Calculated properties

Q: What does PBEsol give for Ag8SiGe3S12 (P1) (remark: doubtful: the cell and its end members may not have kept one structure)?
A: The Ag2SiS3–Ag2GeS3 mixing energy (P21/c endmembers as reference) is 0.617 meV atom⁻¹.

Q: What does PBEsol give for Ag8Si3GeS12 (P1) (remark: doubtful: the cell and its end members may not have kept one structure)?
A: The Ag2SiS3–Ag2GeS3 mixing energy (P21/c endmembers as reference) is 0.594 meV atom⁻¹.